At the DFT-LDA level, PbTiO₃ (perovskite, 8 f.u. cell, 6 Zr in place of Ti) (unstressed Cc phase, one quasi-random configuration, a ≤ b ≤ c in the pseudocubic frame) (remark: not checked against measurements) shows a lattice parameter a of 4.044 Å, a cell parameter along the b axis of 4.044 Å, a lattice constant c of 4.093 Å, a volume per f.u. of 66.92 Å3, an avg. ∠M–X–M (X = anion linking MX₆ octahedra) of 160.3 ° and a maximum deviation from 90° of the angles between lattice vectors of 0.2 °.
At the rev-vdW-DF2 level, CH₃O on CO/Ir(111) at a precoverage of 7.8 CO/nm² (lateral cell area: 1.03 nm²) (remark: this method missed its lab check on clean surfaces; the layer rearranges into a higher form than its reference, and a lower one may exist) shows a formation energy relative to CH₄(g), H₂O(g) and H₂(g) of 1.35 eV and an E_ads − E_ads(clean surface), positive if weaker of 0.22 eV.